formula, system, theory, remark, result
carbon-depositing step CCHO* → HCO* + C* on the (0001) face of ruthenium, -, harmonic transition-state theory on optB88-vdW//rev-vdW-DF2, the same calculation in rev-vdW-DF2 missed its lab check on barriers, "log10(k_1/s⁻¹), forward step, T = 200 °C 7.1; log10(k_1/s⁻¹), forward step, T = 300 °C 8.1; log10(k_1/s⁻¹), forward step, T = 400 °C 8.8; log10 of the reverse rate constant in s⁻¹ at 300 °C, per site at unit coverages 7.4"
SiClCH3* → CH3* + SiCl* on Ni-terminated δ-Ni2Si(100) (lattice parameters b < a < c), -, harmonic transition-state theory on optB88-vdW//rev-vdW-DF2, the same calculation in rev-vdW-DF2 missed its lab check on barriers, "log10(k_1/s⁻¹), forward step, T = 200 °C 4.4; log10(k_1/s⁻¹), forward step, T = 300 °C 5.8; log10(k_1/s⁻¹), forward step, T = 400 °C 6.9; log10 of the reverse rate constant in s⁻¹ at 300 °C, per site at unit coverages 9.4"
reaction NiO(dmap)* → NiO* + dmap* on Ni(111), dmap: 1-dimethylamino-2-propoxide, harmonic transition-state theory on RPBE//rev-vdW-DF2, the saddle has no imaginary mode on a rigid slab; DFT didn't follow the whole path, "log10(k_1/s⁻¹), forward step, T = 200 °C -3.6; log10(k_1/s⁻¹), forward step, T = 300 °C -0.8; log10(k_1/s⁻¹), forward step, T = 400 °C 1.2; log10 of the reverse rate constant in s⁻¹ at 300 °C, per site at unit coverages 8.3"
elementary step CH2CHC* + O* → CHCHC* + OH* on Rh(111), -, harmonic transition-state theory on r²SCAN+rVV10//rev-vdW-DF2, the same calculation in rev-vdW-DF2 missed its lab check on barriers; the slab's lower magnetic state isn't used, "log10 of the forward rate constant in s⁻¹ at 200 °C, per site at unit coverages -0.5; log10 of the forward rate constant in s⁻¹ at 300 °C, per site at unit coverages 1.9; log10 of the forward rate constant in s⁻¹ at 400 °C, per site at unit coverages 3.6; log10 of the reverse rate constant in s⁻¹ at 300 °C, per site at unit coverages 3.0"
reaction Al(CH3CH(CH2)CH3)(iPr-amd)* → Al(iPr-amd)* + CH3CH(CH2)CH3* on Al-terminated θ-CuAl2(001), "iPr-amd: N,N'-diisopropylacetamidinate", harmonic transition-state theory on rev-vdW-DF2, this method missed its lab check on barriers; the saddle has no imaginary mode on a rigid slab, "log10(k_1/s⁻¹), forward step, T = 200 °C 4.8; log10(k_1/s⁻¹), forward step, T = 300 °C 6.2; log10(k_1/s⁻¹), forward step, T = 400 °C 7.2; log10 of the reverse rate constant in s⁻¹ at 300 °C, per site at unit coverages 8.1"
HCOOH(ads) → HCOO(ads) + H(ads) on Mo(110) at a Cl precoverage of 8.9 nm⁻², 1.12 nm² cell, harmonic transition-state theory on RPBE//rev-vdW-DF2, "the layer rearranges into a higher form than its reference, and a lower one may exist", "log10(k_1/s⁻¹), forward step, T = 200 °C -2.4; log10(k_1/s⁻¹), forward step, T = 300 °C -0.1; log10(k_1/s⁻¹), forward step, T = 400 °C 1.5; log10 of the reverse rate constant in s⁻¹ at 300 °C, per site at unit coverages 8.7"
the reaction Al(C2H5)3I* + TiI3* → Al(C2H5)2I* + Ti(C2H5)I3* on Al-terminated γ-TiAl(110), -, harmonic transition-state theory on rev-vdW-DF2, "this method missed its lab check on barriers; the program warned about an electronic state; only an estimate, as no saddle converged", "log10 of the forward rate constant in s⁻¹ at 200 °C, per site at unit coverages 7.0; log10 of the forward rate constant in s⁻¹ at 300 °C, per site at unit coverages 7.6; log10 of the forward rate constant in s⁻¹ at 400 °C, per site at unit coverages 8.0; log10 of the reverse rate constant in s⁻¹ at 300 °C, per site at unit coverages 4.8"
dissociation of SiF* into F* and Si* on Si-terminated C54 TiSi2(111), -, harmonic transition-state theory on optB88-vdW//rev-vdW-DF2, the same calculation in rev-vdW-DF2 missed its lab check on barriers; the surface itself rearranges, "log10(k_1/s⁻¹), forward step, T = 200 °C 3.5; log10(k_1/s⁻¹), forward step, T = 300 °C 5.2; log10(k_1/s⁻¹), forward step, T = 400 °C 6.3; log10 of the reverse rate constant in s⁻¹ at 300 °C, per site at unit coverages 5.2"
reaction TaNCl* + H* → TaN* + HCl* on N-terminated ε-TaN(10-11), -, harmonic transition-state theory on RPBE//rev-vdW-DF2, "only an estimate, as no saddle converged; a reactant or product has no intact minimum", "log10 of the forward rate constant in s⁻¹ at 200 °C, per site at unit coverages -25.1; log10 of the forward rate constant in s⁻¹ at 300 °C, per site at unit coverages -18.4; log10 of the forward rate constant in s⁻¹ at 400 °C, per site at unit coverages -13.7"
"NH_ads → H_ads + N_ads on Ti5Si3(0001), Si/Ti-terminated", -, harmonic transition-state theory on optB88-vdW//rev-vdW-DF2, the same calculation in rev-vdW-DF2 missed its lab check on barriers; the program warned about an electronic state, "log10(k_1/s⁻¹), forward step, T = 200 °C 3.4; log10(k_1/s⁻¹), forward step, T = 300 °C 5.1; log10(k_1/s⁻¹), forward step, T = 400 °C 6.3; log10 of the reverse rate constant in s⁻¹ at 300 °C, per site at unit coverages -6.0"
C2H5* → CH3CH* + H* on Ru/Si-terminated RuSi(110) with the CsCl structure, -, harmonic transition-state theory on RPBE//rev-vdW-DF2, -, "log10(k_1/s⁻¹), forward step, T = 200 °C 2.5; log10(k_1/s⁻¹), forward step, T = 300 °C 4.2; log10(k_1/s⁻¹), forward step, T = 400 °C 5.4; log10 of the reverse rate constant in s⁻¹ at 300 °C, per site at unit coverages 10.1"
the reaction Al(iPr-amd)(CH3)2* → Al(iPr-amd)(CH3)* + CH3* on Cu(111), "iPr-amd: N,N'-diisopropylacetamidinate", harmonic transition-state theory on optB88-vdW//rev-vdW-DF2, the same calculation in rev-vdW-DF2 missed its lab check on barriers, "log10(k_1/s⁻¹), forward step, T = 200 °C 2.2; log10(k_1/s⁻¹), forward step, T = 300 °C 3.7; log10(k_1/s⁻¹), forward step, T = 400 °C 4.8; log10 of the reverse rate constant in s⁻¹ at 300 °C, per site at unit coverages 4.9; common logarithm of the reaction probability per molecule striking the surface from the gas at 300 °C -4.8"